Simulation summary

HSE06 on r2SCAN geometries run on amorphous In-Ga-Zn oxide (In:Ga:Zn = 2:1:3), Zn atom (bonded to 4 O; 3.56 Å from the defect) at an O vacancy holding two H (charge 0; as two H on metals; the missing O was bonded to 1 Ga and 3 Zn; nearest metals Zn at 1.9 Å, Zn at 2.0 Å, Zn at 2.5 Å, Ga at 3.2 Å and Zn at 3.3 Å) (remark: such values missed their lab check; a learned potential made the glass) finished: C_Q(⁶⁷Zn) = 19.2 MHz
ωB97X-D3(BJ) run on gaseous YH(NMe2)2⁻, doublet, anion of: bis(dimethylamido)hydridoyttrium finished: zero-point energy E_ZP = 4.490 eV
r2SCAN molecular dynamics run on initially bare amorphous HfO2, then modified (added HCl: 0.8 per nm²), recoil ejection of Cl from the surface, kick along the outward normal to the Cl atom, which has 1 Cl-Hf bond to the surface and is outermost, 1.19 nm² cell at 0 K, one trajectory after a recoil of 6.135 eV (remark: a learned potential made the glass) finished: potential energy gain after 10.3 fs = 0.90 eV, potential energy gain after 19.3 fs = 1.82 eV, potential energy gain after 29.8 fs = 2.62 eV, potential energy gain after 41.8 fs = 3.24 eV, potential energy gain after 55.3 fs = 3.70 eV, potential energy gain after 70.3 fs = 4.01 eV
PBEsol ΔSCF on r2SCAN+rVV10 geometries run on bare NiAl(110), surface Ni atom (bonded to 6 Al and 4 Ni, and to Nb of the adsorbate; 0.2 Å below the adsorbate-free surface's top heavy atom) beside intact adsorbed NbCl5, coverage 1.08 per nm² (remark: its lab check passed, but had no case like this) finished: binding energy of the Ni 2p3/2 photoemission line (zero at the Fermi level, calibrated using one measured line) = 853.18 eV, Ni 2p3/2 core-level shift with respect to the substrate line = 0.31 eV
DFT-PBEsol run on tantalum (Im3̄m), silver atoms randomly occupying tantalum lattice sites, defect-to-lattice-site ratio 6.0:100 finished: crystal density = 16.8 g/cm3, volumetric strain with respect to the ideal crystal with an equal number of sites (error bar of at least 0.5 percentage points) = -0.4 %
HSE06 on r2SCAN geometries run on amorphous InGaZnO4 (cooled at 3 K/ps), Zn atom (bonded to 4 O; to 5 O without the defect; 2.33 Å from the defect) at an O vacancy (charge 0; the missing O was bonded to 2 In and 2 Zn; nearest metals In at 1.9 Å, In at 1.9 Å, Zn at 2.2 Å, Zn at 2.3 Å and Ga at 3.4 Å) (remark: such values missed their lab check; a learned potential made the glass) finished: C_Q(⁶⁷Zn) = 31.3 MHz
TASK run on N on O's site near the interface of amorphous HfO2 on amorphous In3GaZn2O8, 2.6 Å into the amorphous In3GaZn2O8 from interface 1 (remark: one site in one model; shallow levels aren't counted; includes a wider rearrangement of the stack; a more oxidized form may be more stable; its depth differs with its charge) finished: stable charge state q at E_F = E_V (amorphous In₃GaZn₂O₈) = 5 e, thermodynamically stable charge state for E_F at the a-In₃GaZn₂O₈ CBM = -1 e
DD-r2SCAN run on hexagonal germanium dioxide, Al_Ge–Al_Ge, most stable configuration of each charge state (remark: the pair may not be bound; not checked against measurements) finished: charge-state -2 relaxation volume, Fermi level pinned to the valence band edge = 3.0 Å^3, V_rel (q = -2, E_F = CBM) = -12.2 Å^3, dΔE_f/dε for (001) in-plane biaxial strain (positive in tension), q = -2, ε_F = 0 at the VBM = -22 meV/%, strain derivative of the defect formation energy for uniaxial stress along [100] (tensile strain positive), charge state -2, E_F at the VBM, minimum over defect orientations = -12 meV/%, max. dE_f/dε over orientations (uniaxial stress ∥ [100], tensile ε > 0, q = -2, E_F = E_VBM) = -5 meV/%
r2SCAN+rVV10//rev-vdW-DF2 run on reaction Al(acac)(CH3)2* → Al(CH3)2* + acac* on Al/Cu-terminated θ-CuAl2(101), acac: acetylacetonate (remark: the same calculation in rev-vdW-DF2 missed its lab check; the barrier may be far too high, as the path may not begin at the reactant's lowest pose; DFT didn't follow the whole path) finished: E_a from the adsorbed reactant = 0.79 eV, TS energy vs. gas-phase reactant = -0.53 eV
ωB97X-D3(BJ) run on vapor-phase ligand metathesis of HfH₂(CH₃O)₂ with SiH₄ giving HfH₃(CH₃O) and SiH₃OCH₃ finished: distance between the newly bonded Hf and H atoms in the first product = 1.87 angstrom, Mayer bond order of the new Hf-H bond in the first product = 0.96, net atomic charge of Hf in the first product by Hirshfeld partitioning = 0.73 e, length of the new silicon–oxygen bond in the second reaction product = 1.65 angstrom, Si–O Mayer bond order in the second product (new bond) = 1.13, Si Hirshfeld charge (product 2) = 0.38 e
RPBE//r2SCAN+rVV10 run on amorphous Si₂N₂O surface with 1.7 NH₂/nm², 3.4 OH/nm² and 3.4 NH/nm², etch step (*NH)2(*O)SiF + HF(g) → (*NH)2SiF2 + *OH (HF breaking the Si-O back bond, with a neighbouring group of the surface as the proton's relay), before its 1.64 Å bond breaks, the reacting Si has bonded neighbors F at 1.59 Å, O at 1.64 Å and N at 1.69 and 1.71 Å, simulation cell area 1.18 nm² (remark: not checked against measurements; its edge-sharing tetrahedra may be unusually reactive; one patch of a glass that a learned potential made; one site of one small amorphous model; the surface is metastable, as it has a lower form) finished: E_rxn (product minus isolated reactants) = -0.39 eV
DFT-HSE06 run on interstitial oxygen near the interface between amorphous Al₂O₃ and the underlying amorphous SiO₂, d = 2.0 Å from interface 1 into a-Al₂O₃, bonding: 3 Al (q = +2), 4 Al (q = -2) (remark: one site in one model; a metastable level; includes a wider rearrangement of the stack; the defect moves or rebonds away from this site; not converged with the cell's size; this method missed its lab check; includes rebonding) finished: total mass-weighted displacement, 0/-1 = 26.9 amu^½ Å
harmonic transition-state theory on optB88-vdW//rev-vdW-DF2 run on the reaction Rh(acac)3* → Rh(CH3C(O)CHC(CH2)O)(acac)2* + H* on Rh(211) precovered with 5.6 NH per nm², 1.78 nm² cell, acac: acetylacetonate (remark: the same calculation in rev-vdW-DF2 missed its lab check on clean surfaces' barriers; any barrier to entering the layer is left out; may be too fast, as any rise to the separated fragments isn't counted) finished: log₁₀ of the reaction probability per gas-surface collision at 300 °C, without blocking by the layer = 0.0
ωB97M-V//r2SCAN+rVV10 run on hydroxylated bixbyite In₂O₃(111) surface with a bridging OH density of 3.4 nm⁻², reaction O-InCl2* + H2O → O-InCl(OH)* + HCl (co-reactant's ligand exchange; following O-H* + InCl3 → O-InCl2* + HCl; the grafted In is bonded to one O and one OH of the surface), in-plane supercell area 1.78 nm² (remark: r2SCAN+rVV10 missed its lab check on barriers; a higher saddle may lie on the way; the saddle may be that of another motion) finished: activation energy from the adsorbed state = 1.69 eV, relative energy of the transition state (zero = separated reactants) = 0.64 eV, reverse activation energy from an intermediate = 0.13 eV, overall reaction barrier, maximum energy rise from any state to a subsequent state, including product desorption = 1.94 eV
G0W0@ωB97X-D3(BJ)//ωB97X-D3(BJ) run on gaseous Si(OMe)2(OEt), name: ethoxodimethoxosilicon (remark: not checked against measurements) finished: ionization energy of occupied level 19, counted from the highest, degenerate levels grouped = 24.2 eV, ionization energy of occupied level 20, counted from the highest, degenerate levels grouped = 30.9 eV, ionization energy of occupied level 21, counted from the highest, degenerate levels grouped = 31.6 eV
DD-RSH-CAM run on AlGa₇As₈ (F4̄3m), Pt_Ga, ordered-alloy cell, site 4a, As coordination number 4, mean interatomic distance to these As atoms 2.46 Å finished: zero-phonon line energy E_ZPL for capture of an electron by the defect with charge 0 = 0.90 eV, Franck-Condon shift d_FC for capture of an electron by a center of charge 0 = 0.10 eV, ⟨ħω⟩ (e⁻ capture, initial q = 0) = 25 meV, lower bound on the HR factor for electron capture at charge 0 = 4.0, classical NMP barrier (e⁻ capture, initial charge state 0) = 1.56 eV, emission maximum assuming radiative electron capture by a center of charge 0 = 0.79 eV
HSE06-D3(BJ)//r2SCAN+rVV10 run on fluorinated wz-ZnO(101̄0), 11.9 F nm⁻², ligand transfer F* + SiI(CH3)3 → I* + SiF(CH3)3, which hands I to a top Zn atom (originally bonded to 4 F and 1 O), 1.34 nm² slab cell (remark: not checked against measurements; the surface is metastable, as it has a lower form) finished: lowest bound-state energy found, referenced to the separated reactants = -2.14 eV, ΔE (most strongly bound state found → separated products) = 0.76 eV
DFT-PBEsol run on diffusion of Sn along the Cu(111)–TaN(0001) coincidence boundary, with N-terminated WC-type TaN, surface cell ratio 4:3, misorientation 30°, ε1 = -0.6% and ε2 = -0.6% in TaN (remark: the same calculation in r2SCAN missed its lab check; an idealized interface) finished: energy change on segregation from the lowest-energy site in bulk Cu (negative if energetically favourable) = 0.05 eV
DFT-r2SCAN run on wurtzite indium nitride, Ca_In finished: Ca–N nearest-neighbour bond length for charge 0 = 2.29 angstrom, off-center displacement of Ca (charge state 0) = 0.10 angstrom, Ca–N nearest-neighbour bond length for charge -1 = 2.29 angstrom, off-center displacement of Ca (charge state -1) = 0.01 angstrom
harmonic transition-state theory on RPBE//rev-vdW-DF2 run on reaction SiH3CH3* → CH3* + SiH3* on Si-terminated PtSi(011) (axes b < a < c) precovered with 4.4 PF3 per nm², slab cell with a surface area of 1.58 nm² (remark: the layer rearranges into a lower form than its reference; counts from the reactant's rearranged layer; the search may have missed a lower arrangement of the layer; the reactant is unbound in this method, so this means little) finished: base-10 logarithm of the forward reaction rate constant in s⁻¹ at 200 °C = -9.0, base-10 logarithm of the forward reaction rate constant in s⁻¹ at 300 °C = -5.6, base-10 logarithm of the forward reaction rate constant in s⁻¹ at 400 °C = -3.3
DFT-r2SCAN run on amorphous In-Ga-Zn oxide (In:Ga:Zn = 1:2:1), Ga atom (bonded to 4 O; 3.58 Å from the defect) at an O vacancy with one H 2.3 Å away (charge -1; as H on metal; the missing O was bonded to 1 In, 2 Ga and 1 Zn; the metals nearest to the vacant site are Ga at 1.6 Å, In at 1.7 Å, Ga at 2.5 Å, Zn at 2.6 Å and In at 3.7 Å) (remark: not checked against measurements; a learned potential made the glass; metals trap two of the electrons, and in HSE06 such forms are almost never as stable as charge +1; without the cell's charged background, about 0.2 eV higher per unit of positive charge; with the core hole its sign may differ) finished: Ga 1s XPS binding energy shift (initial-state approximation) referenced to the mean of all Ga sites in the defect-free film = 0.18 eV, Ga 1s binding energy shift in the initial-state approximation, relative to the same atom without the defect = -0.13 eV
rev-vdW-DF2 run on SiH3SiHSiH3 adsorbed on Co/Si-terminated CoSi(100) precovered with 1.9 (EtCp) per nm², 1.56 nm² cell (remark: this method missed its lab check on clean surfaces) finished: E_f (vs. SiH₄(g), H₂(g)) = -2.92 eV
LC-ωPBE-D3(BJ)/SMD//B3LYP-D4 run on aqueous Ge(OH)₃-OGe(OH)₃ + HF reaction (Ge–O cleavage, GeO₂ cluster model), 2 extra explicit H2O, [etchant] = 1 M, associative pathway (remark: this method missed its lab check; the change with temperature is unreliable) finished: per-bond log10 TST rate (rate in s⁻¹) for 1 M etchant at T = 80 °C = 4.2
DFT-r2SCAN run on Si dangling-bond defect backed by Ge, O and Si, one each, near the interface of HfO₂/SiO₂ on Si₀.₅Ge₀.₅(001) strained to Si, 0.4 Å into the Si0.5Ge0.5 from interface 4, the lower (001) face of Si0.5Ge0.5 against SiO2, total charge 0, reaction: among the atoms of Si• + HF, a step that breaks Hf-F and forms Si-F (remark: one path at one site in one model; a more direct path may be much lower; the reactants have a lower arrangement; not checked against measurements) finished: forward activation energy = 1.63 eV
LAK on r2SCAN geometries run on non-crystalline In–Ga–Zn oxide with [In]:[Ga]:[Zn] = 4:1:1, O atom (bonded to 2 In and 1 Zn; 2.53 Å from the defect) at an O vacancy holding two H (charge +2; as one H on metal and a hydroxyl; the missing O was bonded to 3 In; nearest metals In at 2.1 Å, In at 2.1 Å, In at 2.2 Å, In at 3.0 Å and In at 3.5 Å) (remark: such values missed their lab check; a learned potential made the glass; the structure isn't a minimum in HSE06) finished: ¹⁷O NMR quadrupolar coupling parameter C_Q = 5.97 MHz
DFT-r2SCAN run on amorphous ternary oxide containing indium and gallium in a mole ratio of 3 to 1, O atom (neighbours Ga at 1.86 Å (which has 4 O), Ga at 1.94 Å (5 O), In at 2.23 Å (3 O); 2.61 Å from the defect) at an O vacancy with one H 2.6 Å away (charge -1; as H on metal; the missing O was bonded to 3 In; the metals nearest to the vacant site are In at 1.6 Å, In at 2.2 Å, In at 2.5 Å, In at 2.8 Å and Ga at 3.0 Å) (remark: not checked against measurements; a learned potential made the glass; it may ionize in a larger cell; metals trap two of the electrons, and in HSE06 such forms are almost never as stable as charge +1; without the cell's charged background, about 0.2 eV higher per unit of positive charge; with the core hole its sign may differ) finished: O 1s XPS binding energy shift (initial-state approximation) referenced to the mean of all O sites in the defect-free film = 0.13 eV, O 1s binding energy shift in the initial-state approximation, relative to the same atom without the defect = -0.47 eV
HSE06 ΔSCF run on amorphous In₃GaZn₂O₈ with an amorphous Al₂O₃ overlayer, Ga atom (bonded to 4 O at 1.83 to 1.87 Å; 2.6 Å from the defect's centre; 6.1 Å into the amorphous In3GaZn2O8 from the interface) at an O vacancy (charge 0; 6.8 Å into the amorphous In3GaZn2O8 from the interface) in a stack (remark: atoms' shifts narrowly missed their lab check; one small model of the interface; includes a wider rearrangement of the stack; atoms move off their sites) finished: XPS binding-energy shift of Ga 2p from the same atom's defect-free value = -0.58 eV
r2SCAN+rVV10 run on a shorted capacitor of polar (Pca21) Hf0.5Zr0.5O2 (001) between W(110) electrodes, 8 cation planes thick, ordered alloy, at -2% biaxial strain, bcc W strained to fit the film, abrupt single-domain model, polarization counted from cubic fluorite (remark: not checked against measurements) finished: out-of-plane electric field E_z inside the film (negative if antiparallel to P) = 2.2 MV/cm
DFT-HSE06 run on C_i near the SiO₂/4H-SiC interface, polar (0001) and (000-1) faces, C-face (0001̄) 4H-SiC/a-SiO₂ interface 2, 4.5 Å into the SiO₂, 1 O + 1 Si bonds when charged +2, 1 O + 2 Si bonds when charged -2 (remark: one site in one model; includes a wider rearrangement of the stack; this method missed its lab check) finished: vertical charge transition level (charge +1 to 0) above the valence-band maximum of 4H-SiC = 1.61 eV, Franck-Condon relaxation energy in charge state 0 after the vertical transition from +1 = 1.14 eV, total mass-weighted displacement, +1/0 = 1.5 amu^½ Å
DFT-r2SCAN run on RuSi (Pm-3m), Ir migration by the vacancy mechanism, on Ru's site, paired with a vacancy of Ru (remark: not checked against measurements; an upper bound; activation energies built on it missed their lab check) finished: E_m (3D) = 4.16 eV, highest transition-state energy among the impurity hops, referenced to the ground-state impurity–vacancy complex = 3.93 eV
DFT-r2SCAN run on diamond-cubic germanium (Fd3̄m), Fᵢ–Ga_Ge, at the measured lattice, charge 0, C1 but nearly Cs symmetry, local vibrational mode: the highest of 2, mainly a stretch of Ge-F finished: mode kinetic energy fraction on the defect F = 0.90, kinetic energy distribution (KED) fraction for one germanium atom 1.86 Å from the defect's fluorine = 0.08, vibration angle of the defect's F atom from a ⟨111⟩ direction = 5 °
DFT-HSE06 run on HZO (Pc), La_Hf–C_O, polar orthorhombic phase, Hf and Zr in alternate (001) planes, charge 0, spin 1/2, on the O site with 2 Hf and 2 Zr at a mean 2.19 Å, about C1 symmetry, nucleus: O with 2 Hf at 2.02 to 2.23 Å and 1 Zr at 2.14 Å, 2.83 Å from the atom with the most spin (remark: this charge is never the stable one) finished: a_iso(¹⁷O) = -7.00 MHz, A_dip(¹⁷O) (A∥ = A_iso + 2A_dip) = -3.43 MHz, ¹⁷O quadrupole coupling constant = 1.81 MHz, η_EFG = 0.38, N↑ − N↓ in the atom's Voronoi cell = 0.025 electrons, s-projected spin magnetization within the atom's PAW sphere = 0.001 electrons